Computed values

Formula & Space group & Method & Result \\
\hline
GaAl$_{2}$As$_{3}$ & C222$_{1}$ & rMGGAC & hole conductivity effective mass (directional harmonic mean) 0.284 m_0 \\
CdHg$_{2}$Zn$_{2}$Te$_{5}$ & I$\bar{4}$m2 & DFT-r2SCAN & hole conductivity effective mass (directional harmonic mean) 0.122 m_0 \\
Al$_{5}$P$_{4}$Sb & I$\bar{4}$ & HISS & hole conductivity effective mass (directional harmonic mean) 0.382 m_0; Voigt–Reuss–Hill shear modulus 50.26 GPa; VRH Young's modulus 126.5 GPa; single-crystal elastic constant C11 144.0 GPa; single-crystal elastic constant C12 53.25 GPa; single-crystal elastic constant C13 63.86 GPa \\
Na2ClI & I-42d & DFT (LDA) & hole conductivity effective mass (directional harmonic mean) 6.146 m_0 \\